Task: estimate the r2SCAN meta-GGA result for rhombohedral Sr3(AsO4)2 in #166.
Answer: calculated density 4.96 g/cm^3, decomposition energy ΔE_d (compound minus competing phases) -162 meV per atom and atomisation energy per atom 5.12 eV per atom